At the r²SCAN-D4//ωB97X-D3(BJ) level, dissociative attachment of an electron to an isolated AlBr3(py) molecule to give AlBr2(py) and an atomic bromine anion (py: pyridine) (remark: not checked against measurements) shows a thermodynamic energy threshold E_thr at 0 K of 1.13 eV.
At the PBE0-D3(BJ)//ωB97X-D3(BJ) level, the gas-phase dissociative ionization e⁻ + GaF3(py) → GaF3⁺ + pyridine + 2 e⁻ (py: pyridine) (remark: not checked against measurements) shows a thermodynamic energy threshold E_thr at 0 K of 15.38 eV.
According to CCSD(T)//ωB97X-D3(BJ), the gas-phase dissociative electron attachment e⁻ + ClOF → ClO⁻ + F (remark: not checked against measurements) has a thermodynamic energy threshold E_thr at 0 K of -0.72 eV.
At the CCSD(T)//ωB97X-D3(BJ) level, the gas-phase dissociative ionization e⁻ + SiH2(NEtMe) → SiH(NEtMe) + H⁺ + 2 e⁻ (remark: not checked against measurements) shows a thermodynamic energy threshold E_thr at 0 K of 15.71 eV.
At the ωB97M-V//ωB97X-D3(BJ) level, e + AsH(C2H3) → AsH + C2H3⁻ (dissociative attachment, gas phase) (remark: not checked against measurements) shows a thermodynamic energy threshold E_thr at 0 K of 2.32 eV.
According to ωB97M-V//ωB97X-D3(BJ), the gas-phase dissociative ionization e⁻ + BCl(NEt2) → BCl⁺ + NEt2 + 2 e⁻ (remark: not checked against measurements) has a thermodynamic energy threshold E_thr at 0 K of 13.46 eV.
At the ωB97M-V//ωB97X-D3(BJ) level, the process e⁻ + As(OH)2 → As(OH)⁻ + OH (DEA, gas phase) (remark: not checked against measurements) shows a thermodynamic energy threshold E_thr at 0 K of 2.74 eV.
At the B2GP-PLYP-D3(BJ)//ωB97X-D3(BJ) level, the gas-phase ion-pair formation e⁻ + Ta(vinyl)Cl4 → TaCl4⁻ + C2H3⁺ + e⁻ (remark: not checked against measurements; a ground state's spin is unsure) shows a thermodynamic energy threshold E_thr at 0 K of 9.70 eV.
At the PBE0-D3(BJ)//ωB97X-D3(BJ) level, the gas-phase dissociative electron attachment e⁻ + FeI(CO) → FeI⁻ + CO (remark: not checked against measurements) shows a thermodynamic energy threshold E_thr at 0 K of 0.15 eV.
At the B2GP-PLYP-D3(BJ)//ωB97X-D3(BJ) level, the gas-phase ion-pair formation e⁻ + ZnMe(CF3) → ZnMe⁺ + CF3⁻ + e⁻ (remark: not checked against measurements) shows a thermodynamic energy threshold E_thr at 0 K of 8.72 eV.
At the PBE0-D3(BJ)//ωB97X-D3(BJ) level, the process e⁻ + SiCl(OH)2 → SiCl(OH)⁻ + OH (DEA, gas phase) (remark: not checked against measurements) shows a thermodynamic energy threshold E_thr at 0 K of 2.93 eV.
At the PBE0-D3(BJ)//ωB97X-D3(BJ) level, the gas-phase dissociative electron attachment e⁻ + Ru(MeCp)(NH2) → Ru(MeCp) + NH2⁻ (remark: not checked against measurements) shows a thermodynamic energy threshold E_thr at 0 K of 3.38 eV.
According to CCSD(T)//ωB97X-D3(BJ), electron-impact cracking of RuI2(CO) gas to RuI(CO)⁺ + I + 2e⁻ (remark: not checked against measurements; includes a large, rough spin-orbit shift) has a thermodynamic energy threshold E_thr at 0 K of 10.49 eV.
According to CCSD(T)//ωB97X-D3(BJ), the dissociation of an isolated AlOI molecule into AlI and O⁻ upon capture of a free electron (remark: not checked against measurements) has a thermodynamic energy threshold E_thr at 0 K of 3.06 eV.
At the r²SCAN-D4//ωB97X-D3(BJ) level, the gas-phase dissociative ionization e⁻ + RuF3Cl → RuF2Cl + F⁺ + 2 e⁻ (remark: not checked against measurements; a ground state's spin is unsure) shows a thermodynamic energy threshold E_thr at 0 K of 21.17 eV.
According to r²SCAN-D4//ωB97X-D3(BJ), dissociative electron attachment to gas-phase W(NH3) giving W⁻ + NH3 (remark: not checked against measurements) has a thermodynamic energy threshold E_thr at 0 K of -0.08 eV.
According to CCSD(T)//ωB97X-D3(BJ), the gas-phase dissociative ionization e⁻ + AlMe2Cl → AlMeCl + CH3⁺ + 2 e⁻ (remark: not checked against measurements) has a thermodynamic energy threshold E_thr at 0 K of 13.35 eV.
According to r²SCAN-D4//ωB97X-D3(BJ), the gas-phase dissociative ionization e⁻ + AlMe2(iBu) → AlMe2 + iBu⁺ (rearranged) + 2 e⁻ (remark: not checked against measurements) has a thermodynamic energy threshold E_thr at 0 K of 9.53 eV.
At the CCSD(T)//ωB97X-D3(BJ) level, the gas-phase dissociative electron attachment e⁻ + SiH3(SiMe3) → SiH3⁻ + SiMe3 (remark: not checked against measurements) shows a thermodynamic energy threshold E_thr at 0 K of 1.97 eV.
At the ωB97M-V//ωB97X-D3(BJ) level, the gas-phase dissociative electron attachment e⁻ + P(vinyl)3 → P(vinyl)2 + C2H3⁻ (remark: not checked against measurements) shows a thermodynamic energy threshold E_thr at 0 K of 2.44 eV.
At the CCSD(T)//ωB97X-D3(BJ) level, the dipolar dissociation (DD) channel e⁻ + SnCl3I → I⁻ + [SnCl3]⁺ + e⁻ (gas phase) (remark: not checked against measurements) shows a thermodynamic energy threshold E_thr at 0 K of 8.14 eV.
At the ωB97M-V//ωB97X-D3(BJ) level, the gas-phase dissociative ionization e⁻ + InMe3(py) → InMe3 + pyridine⁺ + 2 e⁻ (py: pyridine) (remark: not checked against measurements) shows a thermodynamic energy threshold E_thr at 0 K of 9.85 eV.
According to B2GP-PLYP-D3(BJ)//ωB97X-D3(BJ), the gas-phase dissociative electron attachment e⁻ + AlMe(NEtMe) → Al(NEtMe) + CH3⁻ (remark: not checked against measurements) has a thermodynamic energy threshold E_thr at 0 K of 1.68 eV.
According to ωB97M-V//ωB97X-D3(BJ), the gas-phase dissociative electron attachment e⁻ + GeH2(GeH3) → GeH(GeH3)⁻ + H (remark: not checked against measurements) has a thermodynamic energy threshold E_thr at 0 K of 0.88 eV.